At the HSE06 on r²SCAN geometries level, La_i in amorphous MgSiO₃ (midgap Fermi level) (remark: not checked against measurements; a learned potential made the glass) shows a most stable charge state of 3 e.
At the r²SCAN + transition-state theory level, hydrogen interstitial (H_i) in a-In-Si-Zn-O with In:Si:Zn = 3:1:2 (simulation cell of 145 atoms, sample ID 6) (remark: a learned potential made the glass; not checked against measurements) shows a ratio of the proton's diffusivity to the deuteron's (at 100 °C) of 3.1, a ratio of the proton's diffusivity to the deuteron's (at 200 °C) of 2.5, a ratio of the proton's diffusivity to the deuteron's (at 300 °C) of 2.1 and a ratio of the proton's diffusivity to the deuteron's (at 400 °C) of 1.9.
At the r2SCAN level, the Bi_Si–Zn_Si center in elemental silicon (charge-state-specific ground-state geometry) shows a relaxation volume (charge -1, Fermi level at the valence band top) of 16.0 Å³, a relaxation volume (charge -1, Fermi level at the conduction band bottom) of 18.8 Å³, a slope of the formation energy with tensile biaxial strain in the (001) plane (charge -1, Fermi level at the valence band top) of -122 meV/%, a slope of the formation energy with tensile strain under uniaxial stress along [110] (charge -1, Fermi level at the valence band top, minimum over orientations) of -62 meV/% and a slope of the formation energy with tensile strain under uniaxial stress along [110] (charge -1, Fermi level at the valence band top, maximum over orientations) of -53 meV/%.
At the PBEsol level, the band of the Si-O stretch of OH bonded to Si (mixed with the bend of OH bonded to Si; motion of the slab's own bonds; the lower in wavenumber of 2 such; one mode per cell) at the reacting site before the step O-MoOCl3* + H2S → O-MoOCl2(SH)* + HCl (earlier: MoOCl4 binds at O-H and loses Cl as HCl) on (101) surface of α-cristobalite SiO₂ with 4.9 Q³ silanols/nm² (in-plane cell area of 1.6 nm²) (remark: not checked against measurements; less sure, as it couples to atoms that were held) shows an infrared intensity (per cell, field normal to the surface) of 34 km/mol.
According to rev-vdW-DF2, a single Mn adatom on single-layer MoS₂ with its in-plane lattice constant expanded by 3% in both directions (remark: the same calculation in r2SCAN+rVV10 missed its lab check on metal adatoms; functionals disagree on its spin) has an adsorption energy from the free atom (negative if bound) of -1.449 eV.
At the r²SCAN+rVV10 level, polar orthorhombic (Pca21) HfO2 with Al on 3.12% of the cation sites and P on 3.12% of the cation sites (stress-free, one quasi-random Hf30AlPO64 cell) (remark: a more distorted form of the stress-free polar phase is lower) shows an effective coordination number of Al of 5.0, a mean bond length of Al of 1.937 Å, an effective coordination number of Hf of 6.5, a mean bond length of Hf of 2.121 Å, an effective coordination number of P of 4.0 and a mean bond length of P of 1.570 Å.
According to r²SCAN on HSE06 geometries, Y on Hf's site next to interstitial H in HfSiO4 (I41/amd) (charge +1, spin 1/2, about C1 symmetry, nucleus: O with 1 Si at 1.68 Å, 1 Hf at 2.18 Å and 1 Y at 2.63 Å, with the most spin) has a quadrupole coupling eQVzz/h of ¹⁷O of -6.78 MHz and a net spin on the atom (in its Voronoi cell) of 0.448 electrons.
According to PW6B95-D3(BJ)//ωB97X-D3(BJ), the entrance-channel complex of the gas-phase Pt(CH₃)₂(CO) + H₂O → PtH(CH₃)₂(OH)(CO) oxidative addition (singlet state) (remark: not checked against measurements) has an enthalpy at 298 K relative to the separated reactants of -54.9 kJ/mol.